Simulation summary

formula & symmetry & method & remark & formation energy per atom [eV/atom] \\
\hline
Al5N3As2 & R3m, No. 160 & DFT (LDA) & doubtful: it includes the strain energy of another functional's geometry & -0.89 \\